DFT results

With HSE06 (relaxed in HSE06), we obtain for an O vacancy holding two H in amorphous InGaZnO4 (cooled at 3 K/ps) (Fermi level at the conduction band minimum, against ½O2 and ½H2) (remark: a learned potential made the glass; not checked against measurements) a standard deviation over sites of the formation energy (charge +2) of 0.45 eV and a standard deviation over sites of the formation energy (charge 0) of 0.47 eV.